| compound | space group | system | functional | result |
|---|---|---|---|---|
| SnIn₂Te | I-42d | Fe_In | the study of a defect (r2SCAN+rVV10, against HSE06's band edges) | defect formation energy for a midgap Fermi level, minimized over the allowed atomic chemical potentials 1.72 eV |
| Zn₂TiO₄ (zinc orthotitanate) | Imma | Liᵢ | the study of a defect (r2SCAN, against HSE06's band edges, with one trapped carrier's self-interaction removed) | defect formation energy for a midgap Fermi level, minimized over the allowed atomic chemical potentials 0.35 eV; interstitial formation energy at mid-gap (elemental reference) -1.72 eV |